{"compound": "Cl atom at the [1-210]-axis symmetric tilt grain boundary on the (10-11) plane of hcp Ru", "system": "replacing ruthenium 1.9 Å from the grain-boundary plane, one solute atom for every 0.66 nm²", "method": "r2SCAN meta-GGA", "remark": "this method missed its lab check", "E_seg vs. substitutional solute in bulk Ru (E_seg < 0: segregation favored) [eV]": -0.65}